DFT results

Y4CuSe2S (P2/m) by r2SCAN → C46 18.7 GPa
MgV2O4 (P1) by r²SCAN+U → C11 284 GPa, C12 131 GPa, C13 117 GPa, C22 276 GPa, C23 122 GPa, C33 306 GPa
Ti2Nb3Cu2 (C2/m) by r2SCAN → C11 213 GPa, C12 119 GPa, C13 123 GPa, C22 215 GPa, C23 114 GPa, C33 185 GPa
Sr2Ru3O10 (P-1) by r2SCAN → C45 -0.1 GPa, C46 0.6 GPa, C56 25.2 GPa
InV(BF4)F2 (P1) by r²SCAN+U+rVV10 → C44 6.6 GPa, C55 9.7 GPa, C66 19.4 GPa, C14 3.4 GPa, C15 -0.3 GPa, C16 10.5 GPa
Ag2TeO3 (P21/c) by r2SCAN → C44 11.5 GPa, C55 7.6 GPa, C66 12.8 GPa, C15 -5.7 GPa, C25 -4.6 GPa, C35 -0.9 GPa
VFeAu (I4mm) by r2SCAN → C11 191 GPa, C12 123 GPa, C13 118 GPa, C33 226 GPa, C44 91.3 GPa, C66 117 GPa
Nb3W2Mo2 (P-1) by r2SCAN → C44 90.0 GPa, C55 110 GPa, C66 109 GPa, C14 1.2 GPa, C15 1.2 GPa, C16 -3.7 GPa
BaCu3O4 (Cmmm) by r2SCAN → C44 16.7 GPa, C55 20.2 GPa, C66 59.9 GPa
Ag6CuF12 (R-3) by r2SCAN → C11 80.5 GPa, C12 52.8 GPa, C13 66.3 GPa, C33 128 GPa, C44 14.4 GPa, C14 -0.3 GPa
Remeika phase Sm3Ir4Sn13 by r2SCAN → C11 188 GPa, C12 55.1 GPa, C44 49.4 GPa
PtCu8 (I4/mmm) by r2SCAN → C11 276 GPa, C12 99.3 GPa, C13 153 GPa, C33 217 GPa, C44 97.2 GPa, C66 31.4 GPa
Nb4AlSiC2 (P-6m2) by r2SCAN → C11 303 GPa, C12 117 GPa, C13 157 GPa, C33 306 GPa, C44 167 GPa
ZnCoO3 (C2/c) by r²SCAN+U → C44 102 GPa, C55 43.2 GPa, C66 24.4 GPa, C15 10.2 GPa, C25 19.9 GPa, C35 -20.2 GPa
Hf6InN (R-3) by r2SCAN → C15 -16.7 GPa
AuCr2Te4 (Fd-3m) by r²SCAN+rVV10 → C11 87.7 GPa, C12 55.7 GPa, C44 18.0 GPa
MoCoP (P-62m) by r2SCAN → C11 463 GPa, C12 188 GPa, C13 175 GPa, C33 414 GPa, C44 151 GPa
cubic perovskite RbNiF3 by r²SCAN+U → C11 152 GPa, C12 51.1 GPa, C44 45.5 GPa
Ta2CuZn3 (P63/mmc) by r2SCAN → C11 299 GPa, C12 99.9 GPa, C13 119 GPa, C33 295 GPa, C44 90.6 GPa
ordered ZrGe0.5Si0.5 (P21/m) by r2SCAN → C46 27.2 GPa
C18H20MnN4O6S2 (P-1) by r²SCAN+rVV10 → C45 -6.2 GPa, C46 -13.0 GPa, C56 4.8 GPa
Sc4CuZn2Ga (R-3m) by r2SCAN → C11 167 GPa, C12 55.1 GPa, C13 39.1 GPa, C33 177 GPa, C44 43.7 GPa, C14 -21.2 GPa
α-GeTe by r²SCAN+rVV10 → C11 101 GPa, C12 18.9 GPa, C13 20.5 GPa, C33 40.3 GPa, C44 34.6 GPa, C14 -21.0 GPa
LiCrW2O8 (C2/c) by r²SCAN+U → C44 82.3 GPa, C55 80.4 GPa, C66 58.2 GPa, C15 10.3 GPa, C25 0.7 GPa, C35 23.5 GPa
D024 DyAl3 by r2SCAN → C11 156 GPa, C12 36.0 GPa, C13 40.8 GPa, C33 187 GPa, C44 78.7 GPa
MgHf2In3 (Cmmm) by r2SCAN → C44 62.9 GPa, C55 74.7 GPa, C66 52.2 GPa
IrSb2 (P21/c) by r2SCAN → C46 -26.9 GPa
AgSbSe2 (C2/c) by r²SCAN+rVV10 → C44 2.8 GPa, C55 18.1 GPa, C66 27.3 GPa, C15 -12.1 GPa, C25 -12.4 GPa, C35 0.0 GPa
Y4CuS3 (Cmmm) by r2SCAN → C44 30.7 GPa, C55 73.9 GPa, C66 32.3 GPa
MgTi3Co4 (R-3m) by r2SCAN → C11 271 GPa, C12 85.1 GPa, C13 82.1 GPa, C33 265 GPa, C44 88.9 GPa, C14 -3.0 GPa
BiScS2 (P2/c) by r²SCAN+rVV10 → C46 -4.9 GPa
C20H14F4I2N4O2 (P-1) by r²SCAN+rVV10 → C44 4.0 GPa, C55 13.4 GPa, C66 5.4 GPa, C14 -1.3 GPa, C15 -7.9 GPa, C16 1.4 GPa